DFT results

With PBEsol on HSE06 geometries, we obtain for a substitutional carbon impurity at the oxygen site adjacent to a substitutional nitrogen impurity at the oxygen site in monoclinic hafnium dioxide (charge +2, spin 1/2, on the O site with 3 Hf at a mean 2.08 Å and the O site with 3 Hf at a mean 2.08 Å, about C1 symmetry, nucleus: O with 4 Hf at 2.11 to 2.32 Å, 3.52 Å from the atom with the most spin) an isotropic ¹⁷O hyperfine constant A_iso of -6.06 MHz, a ¹⁷O dipolar hyperfine coupling T (A∥ = a_iso + 2T) of -1.82 MHz, a nuclear quadrupole coupling constant of ¹⁷O of -0.62 MHz and a spin density integrated over the atom's Voronoi cell of 0.013 electrons.
Calculations on wurtzite GaN(0001) sandwiched between short-circuited Zr(0001) electrodes (8 cation planes thick, hcp Zr strained to fit the film, single domain) with r2SCAN+rVV10 (remark: not checked against measurements) yield a minor principal strain imposed on the electrode to fit the film (positive in tension) of -1.7 % and a maximum principal strain of the electrode matched to the film (tensile positive) of -1.7 %.